First-principles data

## Sr8MgPd2 (C2/m)
r2SCAN results
energy of formation: -0.20 eV per atom

## Pd12Cu3In (P4/mmm)
r2SCAN results
mean interband ε2 from 800 to 2500 nm: 38

## CaBi2InO6 (R3)
r2SCAN results
energy of formation: -1.72 eV per atom

## LaCu3Zn (I4mm)
r2SCAN results
reflectance (450 nm): 50 %
reflectance (550 nm): 62 %
reflectance (633 nm): 70 %
reflectance (650 nm): 71 %

## Fe2Ni6Ga (C2/m)
r2SCAN results
elastic constant (C46): -5.8 GPa

## PdCrTiO6 (P4_2nm)
HSE06 results
computed least direct gap: 1.95 eV

## Ba8Pd3Au (R-3m)
r2SCAN+rVV10 results
elastic constant (C11): 28.9 GPa
elastic constant (C12): 11.7 GPa
elastic constant (C13): 9.0 GPa
elastic constant (C33): 14.7 GPa
elastic constant (C44): 5.5 GPa
elastic constant (C14): 1.4 GPa

## YTi2CoIr (I4mm)
r2SCAN results
electrons per atom (filled shells, Y 4d): 2.0
band centre from the Fermi level (filled shells, Y 4d): -2.27 eV
electrons per atom (filled shells, Ti 3d): 2.9
band centre from the Fermi level (filled shells, Ti 3d): -1.82 eV
electrons per atom (filled shells, Co 3d): 7.9
band centre from the Fermi level (filled shells, Co 3d): -1.88 eV

## CaIr2Ga2 (I4/mmm)
r2SCAN results
permittivity at 633 nm (ε1): 0.25
permittivity at 633 nm (ε2): 28

## AgPbPuSe3 (P2_1/m)
r2SCAN+rVV10 results
net moment: 0.83 μB per atom

## TmNiC2 (Amm2)
r2SCAN results
elastic constant (C11): 237 GPa
elastic constant (C12): 66.4 GPa
elastic constant (C13): 82.2 GPa
elastic constant (C22): 430 GPa
elastic constant (C23): 181 GPa
elastic constant (C33): 365 GPa

## K2BeO2 (P2_1/c)
r2SCAN results
electrons per atom (filled shells, K 3p): 5.9
band centre from the valence band top (filled shells, K 3p): -12.81 eV
electrons per atom (filled shells, O 2p): 5.2
band centre from the valence band top (filled shells, O 2p): -1.53 eV

## BaFe2(PO4)2 (P1)
r2SCAN+U shifted to the HSE06 gap results
onset of direct absorption at 1 per μm: 3.73 eV
computed onset above band gap: 0.08 eV
onset of direct absorption at 10 per μm: 4.40 eV
direct absorption at 589 nm: 0.00 per μm
efficiency of an ideal solar cell 0.5 μm thick by direct absorption: 0.5 %

## AuInGa2 (P2_1/m)
r2SCAN results
states at the Fermi level: 0.32 per eV per atom

## La4CoO8 (C2/c)
r2SCAN+U results
effective density of valence states at 300 K: 3.6e+20 per cm³
distance to the next valence band of its spin: 0.12 eV
distance to the valence top of the other spin: 0.03 eV

## Y3PdIn3Ge2 (P-62m)
r2SCAN results
plasma frequency: 3.16 eV
rms Fermi velocity: 4.43 ×10⁵ m/s
resistivity times mean free path: 23.4 ×10⁻¹⁶ Ω m²
lowest plasma frequency: 2.88 eV
highest plasma frequency: 3.28 eV
resistivity times mean free path along best axis: 22.3 ×10⁻¹⁶ Ω m²